When the reaction [C6H4N3]* + HfCl4 → Cl* + [C6H4N3]HfCl3 at a full inhibitor layer of benzotriazole (bound by benzotriazole + OH* → C6H4N3* + H2O; 2.1 per nm²), less one molecule per cell, on amorphous SiO2 with 4.1 OH/nm² (supercell area of 1.45 nm²) is calculated with optB88-vdW//r²SCAN+rVV10 (remark: not checked against measurements; an unconfirmed saddle; one patch of a glass that a learned potential made; the reference layer relaxed to a lower form; the slab has a lower form), the energy of the transition state with respect to the separated reactants is 0.20 eV and the ΔE‡ (from the adsorbed state) is 1.58 eV. When the reaction [C6H5N]H* + HfCp(NMe2)3 → [C6H5N]Hf(C5H5)(NMe2)2* + HNMe2 (HfCp(NMe2)3 = (cyclopentadienyl)tris(dimethylamido)hafnium) at a full inhibitor layer of aniline (bound by aniline → C6H6N* + ½ H2; 1.9 per nm²) on bare Ru(0001) (1.57 nm² cell) is calculated with r²SCAN+rVV10 (remark: not checked against measurements), the energy of the transition state with respect to the separated reactants is -0.36 eV, the ΔE‡ (from the adsorbed state) is 0.80 eV, the ΔE_r for forming the adsorbed products from the non-interacting reactants is -0.86 eV and the energy of the separated products relative to the separated reactants is -0.77 eV. When the reaction [C6H5S]* + Mo(CO)6 → [C6H5S]Mo(CO)5* + CO at a full inhibitor layer of benzenethiol (bound by PhSH + NH2* → C6H5S* + NH3; 3.4 per nm²) on amorphous Si3N4 with surface densities of 4.3 NH2 and 4.3 NH per nm² (supercell area of 1.16 nm²) is calculated with r²SCAN+rVV10 (remark: not checked against measurements; an unconfirmed saddle; its edge-sharing tetrahedra may be unusually reactive; one patch of a glass that a learned potential made; the slab has a lower form), the energy of the transition state with respect to the separated reactants is 2.23 eV and the ΔE‡ (from the adsorbed state) is 2.70 eV.